r2SCAN+rVV10 predicts that cubic Mg₄TeSe₃ [P4̄3m] has a volume of 28 Å³ per atom. DFT-r2SCAN gives monoclinic HfAu₉ [C2/m] a volume of 18 Å³ per atom. r2SCANh predicts that cubic BaSr₁₅Ge₁₆O₄₈ [Fm3̄m] has a volume of 11 Å³ per atom. r2SCAN+rVV10 gives Cu2CdSiTe2S2 [Fmm2] a volume of 23 Å³ per atom.